When hcp Kr (space group P63/mmc) is calculated with r2SCAN+rVV10, the in-plane (ab) hole effective mass is 5.3 m₀ and the m*$_h$,∥c is 4.8 m₀.
When CsLiAg2Cl4 (space group I-42m) is calculated with r2SCAN+rVV10, the energy offset between the first and second valence bands is 0.72 eV.
We ran DFT-r2SCAN on AgBaO$_8$S$_2$ (space group P$\bar{1}$) and found that its elastic constant C$_{11}$ is 118 GPa, its elastic constant C$_{12}$ is 38.1 GPa, its elastic constant C$_{13}$ is 44.1 GPa, its elastic constant C$_{22}$ is 76.1 GPa, its elastic constant C$_{23}$ is 36.3 GPa and its elastic constant C$_{33}$ is 63.6 GPa.
We ran r2SCAN+U on Mn2(SO3)(OH)2 (space group Pnma) and found that its net magnetic moment μ is 0.00 Bohr magnetons per atom.
We ran DFT-r2SCAN on AsS$_5$Y$_6$ (space group C2/m) and found that its mean Y Bader volume is 15.4 Å3, its mean As Bader volume is 31.6 Å3 and its mean S Bader volume is 27.3 Å3.
We ran DFT-r2SCAN on CaEuH2Br2 (space group P4mm) and found that its spontaneous magnetization is 0.67 T.
When C$_3$OSc$_8$Se$_3$ (space group R$\bar{3}$m) is calculated with DFT-r2SCAN (remark: metallic, and in good metals electrons carry most of the heat), the Pugh ratio (K/G) is 1.43, the longitudinal wave velocity is 7.17 km/s, the transverse sound velocity is 4.31 km/s, the mean acoustic wave velocity is 4.77 km/s, the T$_D$ is 557 K and the minimum lattice thermal conductivity is 1.4 W m⁻¹ K⁻¹.
We ran DFT-HSE06 on CaCoGeO$_4$ (space group Pnma) and found that its calculated E$_g$ is 4.01 eV.